Simulation summary

| formula | symmetry | system | functional | total boron spin population [electrons] | total magnesium spin population [electrons] | total nitrogen spin population [electrons] | total oxygen spin population [electrons] |
|---|---|---|---|---|---|---|---|
| h-BN | P63/mmc | Mg on B's site next to O on N's site, at the measured lattice, charge -1, spin 1/2, about Cs symmetry | PBEsol on HSE06 geometries | 0.62 | 0.15 | 0.19 | 0.04 |